Formula & System & Theory & Remark & Quadrupole coupling C_Q of ¹⁷O [MHz] & Field-gradient asymmetry η \\
\hline
amorphous In-Ga mixed oxide with a molar In-to-Ga ratio of 2:1 & O atom (bonded to 3 In; 3.52 Å from the defect) at interstitial H (charge -1; as H on metal; nearest metals In at 1.9 Å, In at 1.9 Å, Ga at 2.3 Å, In at 3.2 Å and Ga at 3.3 Å) & r2SCAN & such values missed their lab check; a learned potential made the glass; usually not the lowest form at this charge & 5.25 & 0.37 \\